AgCN in P6mm / HSE06+D3 / computed energy band gap 3.36 eV
KLiMg3O4 in Cm / HSE06 / computed energy band gap 5.05 eV
ScMnPt2 in I4/mmm / r2SCAN / computed energy band gap 0.00 eV
TiVPd8 in No. 83 / PBEsol / computed energy band gap 0.00 eV
Sc3TiCu4 in No. 123 / PBEsol / computed energy band gap 0.00 eV
Sr2NH in P-3m1, on the lattice of Ba2NH / r2SCAN / computed energy band gap 1.93 eV
CaYAgGa in No. 216 / vdW-DF-C09 / computed energy band gap 0.00 eV
Heusler MnRh2Sn in Fm-3m / PBEsol / computed energy band gap 0.00 eV
Ca3In3S3ICl2 in No. 8 / LAK / computed energy band gap 2.56 eV
LaPtSbO6 in No. 149, (0001) in-plane biaxial strain of -1.6% / r2SCAN / computed energy band gap 2.93 eV
SnC5Si2 in I-4 / HISS / computed energy band gap 2.21 eV
YLu2F3Br6 in No. 12 / CAM-B3LYP+SOC / computed energy band gap 7.73 eV